formula  symmetry  method  result
Ni6AgSb  P-6m2  HSE06  calculated band gap 0.00 eV
GaAlNP  Pmc21, No. 26  PET-MAD-S 1.6 (machine-learned potential)  bulk modulus 126 GPa
La2TaNb3Ir4  C222, No. 21  PET-OMat-S (machine-learned potential)  lowest optical phonon at the zone centre (negative if imaginary) 60.87 cm⁻¹
TiNbSe  P4/nmm, No. 129  HSE06+D3(BJ)  volume 16.8 Å³/atom